DFT results

Be$_{2}$Cu$_{3}$O$_{5}$ in P-4m2, No. 115 was studied in a study of an altermagnet's splitting in HSE06 (with r2SCAN+U's k-mesh correction) (remark: from a coarse k-mesh), where its mean altermagnetic splitting in HSE06 equals 0.135 eV.

Ir$_{2}$Si$_{3}$ in C2/c, No. 15 was studied in r2SCAN, where its formation energy equals -0.58 eV per atom.

Mn$_{3}$ScSi in Pnma, No. 62 was studied in r2SCAN, where its volume equals 15.9 Å³ per atom.

Mn$_{2}$CoS$_{3}$ in I-42d, No. 122 was studied in r2SCAN+U+rVV10, where its density equals 3.51 g/cm³.

Within r2SCAN+rVV10, MoYSe$_{3}$ in Pnma, No. 62 is found to have a net magnetic moment of 0.00 μB per atom.

Within r2SCAN+rVV10, NiTeSe$_{5}$ in P2$_{1}$/m, No. 11 is found to have a volume of 23.9 Å³ per atom.

Within r2SCAN+rVV10, Mg$_{5}$Se$_{3}$ in P4/nmm, No. 129 is found to have a density of 3.53 g/cm³, an energy above competing phases of 26 meV/atom, a cohesive energy of 3.23 eV/atom and a states at Fermi level of 0.09 per eV per atom.

Within r2SCAN+U, CuBe4O5 in Imma is found to have a largest atomic moment of 0.67 μB, a magnetisation of 0.00 T and a lead of parallel spins over the best other order of -1 meV per magnetic atom.

YGeO$_{3}$ in Pnma, No. 62 was studied in r2SCAN, where its volume equals 14.2 Å³ per atom.

Within r2SCAN+U, CuCaO$_{2}$ in P6$_{1}$22, No. 178 is found to have a magnetisation with spins free to turn of 0.00 T and a net moment per magnetic atom with spins free to turn of 0.00 μB.

Pd$_{5}$As$_{3}$ in Pmmn, No. 59 was studied in r2SCAN+rVV10, where its volume equals 16.2 Å³ per atom.

VAl$_{3}$O$_{7}$ in C2, No. 5 was studied in r2SCAN, where its bulk modulus equals 165 GPa.

antimony dioxide in R3m, No. 160 was studied in r2SCAN, harmonic, where its lowest optical phonon at Γ (negative if imaginary) by r2SCAN equals 63 cm⁻¹, its highest phonon at Γ without the LO shift by r2SCAN equals 855 cm⁻¹, its lowest phonon among the waves that double the cell (negative if imaginary) by r2SCAN equals 17 cm⁻¹, its most imaginary phonon (negative, or 0 if there is none) by r2SCAN equals 0 cm⁻¹, its top of the phonon spectrum by r2SCAN equals 940 cm⁻¹ and its mean phonon frequency by r2SCAN equals 352 cm⁻¹.

LaNb3Ga2B4 in Pmmm was studied in r2SCAN, where its density equals 7.36 g/cm³, its energy above competing phases equals 186 meV/atom, its cohesive energy equals 6.01 eV/atom and its states at Fermi level equals 0.34 per eV per atom.

Within r2SCAN, NbSi in Cmcm, No. 63 (spin polarization neglected) is found to have a density of 6.55 g/cm³, a cohesive energy of 6.16 eV/atom and a states at Fermi level of 0.512 per eV per atom.

K2RuO2 in P-42m was studied in r2SCAN, where its largest atomic moment equals 0.56 μB, its magnetisation equals 0.00 T and its lead of parallel spins over the best other order equals -66 meV per magnetic atom.

The (110) facet of Mn$_{20}$V$_{3}$C$_{6}$ in I4/mmm, No. 139 was studied in r2SCAN, where its surface energy equals 2.09 J/m².

Within r2SCAN+rVV10, PtInS4 in P-3 is found to have a formation energy of -0.50 eV per atom.

Sc$_{2}$Sr$_{2}$Te$_{5}$ in Pnma, No. 62 was studied in r2SCAN, where its calculated band gap equals 0.78 eV.

Within r2SCAN, Mn$_{3}$Ti$_{3}$N in Fd-3m, No. 227 is found to have a calculated band gap of 0.00 eV.

Within PET-MAD, on structures that it relaxed and DFT didn't, the (210) facet of cobalt monoboride in Pnma, No. 62 (remark: on (210), next to B and Co) is found to have an energy of H2's fragments side by side by a learned potential, which relaxed the structures of -0.80 eV.

Within r2SCAN, AlMgSr$_{2}$N$_{3}$ in Cm, No. 8 is found to have a net magnetic moment of 0.00 μB per atom.

Within HSE06, SrTcO3 in Pnma is found to have a calculated least direct gap of 2.71 eV.

Within r2SCAN, pyrochlore Mo$_{2}$Y$_{2}$O$_{7}$ is found to have a largest atomic moment of 1.14 μB, a magnetisation of 0.34 T, a size of the spin polarisation at Fermi level of 100 % and a lead of parallel spins over the best other order of 30 meV per magnetic atom.

HgBeTe2 in I-42d, no. 122 was studied in r2SCAN+rVV10, where its net magnetic moment equals 0.00 μB per atom.

The (110) facet of CoYC in P4/mmm, No. 123 was studied in r2SCAN, where its work function equals 3.73 eV.

Within r2SCAN, AlO(NO3) in F-43m is found to have a density of 2.11 g/cm³, an energy above competing phases of 244 meV/atom and a cohesive energy of 4.52 eV/atom.

Within r2SCAN, TaTi$_{2}$C$_{2}$ in R-3m, No. 166 is found to have a net magnetic moment of 0.13 μB per atom.

Within PBEsol, ZnFeZr$_{2}$ in Fm-3m, No. 225 is found to have a largest atomic moment of 0.93 μB, a magnetisation of 0.08 T, a size of the spin polarisation at Fermi level of 24 % and a lead of parallel spins over the best other order of 6 meV per magnetic atom.

NiPd2O3 in Pnma was studied in r2SCAN, where its net magnetic moment equals 0.00 μB per atom.

Within r2SCAN+rVV10, HgCd2BeTe4 in I-4 is found to have a density of 6.32 g/cm³, an energy above competing phases of 17 meV/atom and a cohesive energy of 2.56 eV/atom.

Ti$_{3}$HfO$_{5}$ in P-1, No. 2 was studied in r2SCAN+U, where its volume equals 11.9 Å³ per atom.